RPBE//rev-vdW-DF2 run on elementary step CHCCH* + * → CHC* + CH* on Ru(10-11) (remark: not checked against measurements) finished: energy of reaction with all species adsorbed separately = -0.72 eV
BEEF-vdW on rev-vdW-DF2 geometries run on clean silver (111) surface, ordered monolayer of the phosphonic acid C4H11O3P (R-PO(OH)2 → RPO3H* + ½ H2, R = butyl), 4.63 × 10¹⁴ molecules/cm², 1 per cell (remark: not checked against measurements) finished: average reaction energy per adsorbate (uncoated surface and gas as reference, negative = favourable) = -0.81 eV, WF of the uncoated surface = 4.64 eV
transition-state theory on HSE06-D3(BJ)//r2SCAN+rVV10 with a CCSD(T) cluster correction run on α-cristobalite SiO2(101) at a single-silanol coverage of 4.9 groups/nm², etch step (*O)2SiF2 + MeOH(g) → (*O)SiF2(OCH3) + *OH (MeOH breaking the Si-O back bond; once the site has reacted with 1 HF), 1.63 nm² surface cell (remark: r2SCAN+rVV10 missed its lab check on barriers; a higher saddle may lie on the way) finished: common logarithm of the rate in s⁻¹ per empty site for crossing the barrier from the gas at 1 Torr and 250 °C = -5.3, common logarithm of the rate in s⁻¹ per empty site for crossing the barrier from the gas at 1 Torr and 600 °C = -2.7, log10 of the forward rate constant (s⁻¹) at 25 °C, starting from the adsorbed reactant = -11.1, log10 of the forward rate constant (s⁻¹) at 250 °C, starting from the adsorbed reactant = -1.4, log10 of the forward rate constant (s⁻¹) at 600 °C, starting from the adsorbed reactant = 3.7
G0W0 from r2SCAN + r2SCAN relaxation energies run on orthorhombic tritantalum pentanitride, Ta-site Zn, 8f Wyckoff site, 6 N neighbours, mean distance 2.09 Å (remark: not converged with the cell's size; not checked against measurements) finished: ε(+/0) − E_v = 0.94 eV
ωB97M-V//ωB97X-D3(BJ) run on gas-phase dissociative ionization e⁻ + SiF2(NEt2) → SiF2⁺ + NEt2 + 2 e⁻ (remark: not checked against measurements) finished: thermodynamic threshold (T = 0 K) = 12.61 eV
LC-ωPBE-D3(BJ)/SMD//B3LYP-D4 run on Ga-N bond oxidation in an aqueous medium with H2O2 as the oxidizing agent (GaN represented by a Ga(OH)2(H2O)-NH2 cluster), with 3 extra water molecules treated explicitly, 1 mol L⁻¹ etchant, oxidation via a multistep mechanism (remark: this method missed its lab check; the metal has fewer neighbors than in many solids, so may react far more easily than its film; the metal may hold too few waters; ωB97M-V's barriers on metals are below measured ones) finished: Gibbs free energy barrier at 25 °C (largest rise from the reactants or any preceding minimum) = 188.4 kJ/mol, log10 k (Eyring, per bond, k in s⁻¹, 25 °C, 1 M etchant) = -20.2
optB88-vdW//rev-vdW-DF2 run on surface reaction Al(CH3)Cl2_ads → Al(CH3)Cl_ads + Cl_ads on single-crystal Rh(111) (remark: the same calculation in rev-vdW-DF2 missed its lab check) finished: activation energy from the adsorbed reactant = 0.10 eV, E_TS − E(gas-phase reactant) = -1.97 eV
transition-state theory on HSE06-D3(BJ)//r2SCAN+rVV10 run on amorphous Si3N4 with 4.3×10¹⁴ cm⁻² NH2 and 4.3×10¹⁴ cm⁻² NH, reaction N-H* + MoO2Cl2 → N-MoO2Cl* + HCl at a full inhibitor layer of benzotriazole (bound by benzotriazole + NH2* → C6H4N3* + NH3; 3.4 per nm²), cell footprint 1.16 nm², gas pressure set to 10 Pa (remark: not checked against measurements; a higher saddle may lie on the way; an unconfirmed saddle; its edge-sharing tetrahedra may be unusually reactive; one patch of a glass that a learned potential made; the slab has a lower form; with estimated vibrations) finished: base-10 logarithm of the unimolecular rate constant from the adsorbed state in s⁻¹ at 400 °C = -0.5
r2SCAN+rVV10 on r2SCAN geometries run on additional lithium atom in the amorphous Zn2SiO4 matrix, q = +1, midgap Fermi level, mean over the most stable site in each supercell (remark: not checked against measurements; a learned potential made the glass) finished: solution energy relative to bulk Li = -2.93 eV, solution energy referenced to the isolated Li atom = -4.55 eV
LAK run on TaReSi [P-62m], r2SCAN structure finished: ρ₀λ product along a (constant mean free path approximation) = 21.5 ×10⁻¹⁶ Ω m², ρλ along the c axis at constant λ = 12.1 ×10⁻¹⁶ Ω m², ρ×λ figure of merit (constant mean free path, from the isotropic average of the conductivity tensor) = 17.1 ×10⁻¹⁶ Ω m²
r2SCAN+rVV10 + transition-state theory with a kT/h prefactor run on carbon dangling bond with three silicon back bonds near the interface between SiO2 and the polar surfaces of 4H-SiC, 0.8 Å into the 4H-SiC from interface 2, the C face, (000-1), of 4H-SiC against SiO2, total charge 0, reaction: C-H + HCl → C-Cl + H2 (remark: one path at one site in one model; not checked against measurements) finished: log₁₀ of the forward reaction rate (s⁻¹) including zero-point energy at 125 °C = -63.4, log₁₀ of the forward reaction rate (s⁻¹) including zero-point energy at 400 °C = -32.0, common logarithm of the zero-point-corrected back-reaction rate in s⁻¹ at 125 °C = -35.9, common logarithm of the zero-point-corrected back-reaction rate in s⁻¹ at 400 °C = -15.7
HSE run on diamond cubic Si [Fd-3m], Cd on Si's site finished: nearest-neighbor Cd-Si distance (charge state +1) = 2.48 Å, displacement of Cd from the lattice site in charge state +1 = 0.09 Å, nearest-neighbor Cd-Si distance (charge state 0) = 2.45 Å, displacement of Cd from the lattice site in charge state 0 = 0.08 Å, nearest-neighbor Cd-Si distance (charge state -1) = 2.45 Å, displacement of Cd from the lattice site in charge state -1 = 0.05 Å
ωB97M-V//r2SCAN+rVV10 run on 4H-SiC(0001), with one H on each top Si atom, reaction Si-H* + HfCl4 → Si-HfCl3* + HCl (ligand exchange on a hydrogen-ended surface), 0.98 nm² surface cell (remark: not checked against measurements; on the hexagonally stacked one of this polytype's two terraces) finished: adsorption energy before reaction, E(adsorbed) − E(separated) = -0.40 eV, ΔE_rxn from the separated reactants to the separated products = 2.09 eV, reaction energy from separated reactants to adsorbed products, before desorption = 1.88 eV, desorption energy of the gaseous product = 0.21 eV
optB88-vdW//r2SCAN+rVV10 run on bare Mo(110), reaction MoO2Cl2 → MoOCl2* + O* at a full inhibitor layer of CF3COOH (bound by CF3COOH → C2OF3* + O* + ½ H2; 3.9 per nm²), 1.54 nm² cell (remark: not checked against measurements) finished: ΔE_rxn (separated reactants → adsorbed products) = -1.38 eV
ωB97M-V//ωB97X-D3(BJ) run on gas-phase dissociation BMe2I⁺ → BMeI⁺ + CH3 (remark: not checked against measurements) finished: dissociation energy D_0 = 1.85 eV
r²SCAN run on amorphous indium gallium oxide with an atomic In:Ga ratio of 3:1, O atom (bonded to 2 In and 1 Ga; 3.24 Å from the defect) at an O vacancy (charge +2; the missing O was bonded to 4 In; nearest metals In at 2.4 Å, In at 2.5 Å, In at 2.6 Å, In at 3.1 Å and In at 3.2 Å) (remark: such values missed their lab check; a learned potential made the glass; includes a lasting rearrangement of the glass) finished: ¹⁷O NMR quadrupolar coupling parameter C_Q = 4.34 MHz, EFG tensor asymmetry = 0.59